First-principles data

intermetallic Mg$_{5}$Cu, (10$\bar{1}$0) thin film, film thickness ca. 9 Å, Miller–Bravais indices {11-20} in the underlying hexagonal lattice / PBEsol+D3(BJ) / density of states within about 0.2 eV of the Fermi level 0.458 states/eV per atom
lanthanum iridium tin antimonide LaIr$_{2}$SnSb (No. 129) / r²SCAN+SOC / density of states within about 0.2 eV of the Fermi level 0.539 states/eV per atom
ordered In$_{0.5}$Al$_{0.5}$S (No. 140) / GGA-PBEsol / density of states within about 0.2 eV of the Fermi level 0.057 states/eV per atom / shear modulus (Hill average) 26.88 GPa / Young's modulus (Hill average) 66.00 GPa / elastic constant C11 74.27 GPa / elastic constant C12 24.50 GPa / elastic constant C13 11.66 GPa
intermetallic MgZr$_{2}$Pt, (110) thin film, ~12 Å thick, outermost Mg replaced by Ca / r²SCAN / density of states within about 0.2 eV of the Fermi level 0.719 states/eV per atom
lanthanum iron silicide LaFeSi$_{2}$ (No. 63) / GGA-PBEsol / density of states within about 0.2 eV of the Fermi level 0.580 states/eV per atom
WCoGe (P-62m), (10-10) surface, 15.6 Å film / GGA-PBEsol / density of states within about 0.2 eV of the Fermi level 1.058 states/eV per atom / spin polarisation near the Fermi level -19.70 % / largest spin moment on one atom 0.930 μB
intermetallic Y$_{2}$CuGa(110) surface (No. 225), film thickness 7.4 Å / optB88-vdW / density of states within about 0.2 eV of the Fermi level 0.768 states/eV per atom
ordered Zr$_{0.5}$Ti$_{0.5}$Mn$_{2}$, (10$\bar{1}$0) thin film, ~12 Å thick, outermost Mn replaced by Fe / r²SCAN (remark: doubtful) / density of states within about 0.2 eV of the Fermi level 0.990 states/eV per atom / spin polarisation near the Fermi level -6.86 % / largest spin moment on one atom 2.980 μB
hafnium niobium silicide HfNb$_{2}$Si$_{2}$ (No. 127), (100) surface, film thickness 10.2 Å / HISS+SOC / density of states within about 0.2 eV of the Fermi level 0.484 states/eV per atom
intermetallic Sr$_{2}$Cu(101) surface (No. 139), film thickness 11.0 Å / HSE / density of states within about 0.2 eV of the Fermi level 0.710 states/eV per atom
YRhAu2 (I-4m2), (100) surface, 8.3 Å film / GGA-PBEsol / density of states within about 0.2 eV of the Fermi level 0.400 states/eV per atom
titanium tungsten niobium oxide TiW$_{2}$NbO$_{8}$ (No. 35), (100) surface, film thickness 10.1 Å / r²SCAN / density of states within about 0.2 eV of the Fermi level 0.366 states/eV per atom